Computed values

Sc5Ge2 (space group No. 26) by r²SCAN -> formation energy per atom -0.6 eV/atom
BaLa3O3 (space group No. 6) by r²SCAN -> formation energy per atom -2.6 eV/atom
Cs2MnH9 (space group No. 194) by r²SCAN -> formation energy per atom -0.2 eV/atom
PtWSe4 (space group No. 11) by r2SCAN+rVV10 -> formation energy per atom -0.4 eV/atom
TiOs3 (space group R-3m) by r²SCAN -> formation energy per atom 0.1 eV/atom
Rb2SiF6 (space group Immm) by r²SCAN -> formation energy per atom -3.3 eV/atom; vs experiment: Rb2SiF6 (Fm-3m): formation enthalpy -2838 kJ/mol (single crystal, 298 K)
CuPt3CrS5 (space group C2/m) by r2SCAN+rVV10 -> formation energy per atom -0.5 eV/atom
MnNbO4 (space group No. 109) by r2SCAN+U -> formation energy per atom -2.6 eV/atom
CuFeO2 (copper(I) ferrite) (space group No. 131) by HSE -> formation energy per atom -1.2 eV/atom; vs experiment: CuFeO2 (R-3m): formation enthalpy -127.3 kcal/mol (single crystal, 298 K)
GeSi2Te5 (space group No. 2) by r2SCAN+rVV10 -> formation energy per atom -0.1 eV/atom
Cs2Fe2HfO3(PO4)2 (space group No. 155) by r2SCAN+U -> formation energy per atom -2.5 eV/atom
AlCrO3 (space group R-3) by r2SCAN+U -> formation energy per atom -2.9 eV/atom
NaMnP (space group R-3m) by r²SCAN -> formation energy per atom -0.6 eV/atom
Fe3H9S2O15 (space group No. 1) by r2SCAN+U -> formation energy per atom -1.4 eV/atom
CdSb4Se4 (space group No. 164) by r2SCAN+D4 -> formation energy per atom -0.3 eV/atom
Sn3SiO5 (space group Pnma) by r2SCAN+rVV10 -> formation energy per atom -1.9 eV/atom
chalcopyrite ZnSiAs2 (space group I-42d) by r²SCAN -> formation energy per atom -0.3 eV/atom; vs experiment: formation enthalpy -92.9 kJ/mol, or -0.241 eV/atom
Sb2SiS6 (space group No. 5) by r2SCAN+rVV10 -> formation energy per atom -0.4 eV/atom
Y2Mn2Ni (space group Cmce) by r²SCAN -> formation energy per atom -0.1 eV/atom
AgTiNbO5 (space group No. 2) by r²SCAN -> formation energy per atom -2.5 eV/atom
Ba3N2 (tribarium dinitride) (space group No. 12) by r²SCAN -> formation energy per atom -0.6 eV/atom; vs experiment: Ba3N2 (phase not stated): formation enthalpy -364 kJ/mol (298 K)
La3MoAs5 (space group P63/m) by r2SCAN+rVV10 -> formation energy per atom -1.2 eV/atom
Na3Os2Sb5 (space group P1) by r²SCAN -> formation energy per atom 0.0 eV/atom
Sc4Ni2In3Si (space group No. 51) by r²SCAN -> formation energy per atom -0.6 eV/atom